First-principles data

With r2SCAN+rVV10, we obtain for CuInSiSe4 in I-4, tetragonal a mean vibrational wavenumber of the Cu sublattice of 120 cm^-1, a mean vibrational wavenumber of the In sublattice of 123 cm^-1, a mean vibrational wavenumber of the Si sublattice of 360 cm^-1 and a mean vibrational wavenumber of the Se sublattice of 153 cm^-1. Calculations on Ca2SnTe3 in Immm, orthorhombic with r2SCAN + spin-orbit coupling (remark: The undoped crystal's own electrons and holes change the coefficient by 10 μV/K or more up to 10¹⁸ per cm³ at 900 K, and the second set's often at heavier doping and lower temperature too. Those values hang on the gap, and on giving electrons and holes the same relaxation time. r2SCAN usually makes a gap too narrow. HSE06 gives these bands a gap of 1.51 eV) yield a Seebeck coefficient at zero doping and 600 K with 1/τ(E) ∝ DOS(E) of -708 uV/K and a Seebeck coefficient at zero doping and 900 K with 1/τ(E) ∝ DOS(E) of -484 uV/K.